Calculated properties

crystal; space group; case; functional; result
Ba4Ti3O10; Fmm2; Se_O (site 3 of 4), 1 out of 20; r2SCAN meta-GGA; "lattice constant a 5.939 Å; lattice constant b 28.77 Å; lattice constant c 5.987 Å; mean distance from the doped site to its nearest neighbour 2.401 Å; change in volume per atom 7.441 %"
RhCu8; I4/mmm; -; r2SCAN meta-GGA; "lattice constant a 7.628 Å; lattice constant c 3.635 Å"
Sr5Ge3; I4/mcm; Ga_Ge (8-fold site), 1 out of 12; r2SCAN meta-GGA; "lattice constant a 8.152 Å; lattice constant c 15.94 Å; mean distance from the doped site to its 8 nearest neighbours 3.511 Å; change in volume per atom 0.706 %"
thortveitite (Sc2Si2O7); C2/m; Mn_Sc, 1 out of 6; HSE06 hybrid DFT; "lattice constant a 6.513 Å; lattice constant b 8.455 Å; lattice constant c 4.691 Å; mean distance from the doped site to its 6 nearest neighbours 2.064 Å; change in volume per atom -1.140 %"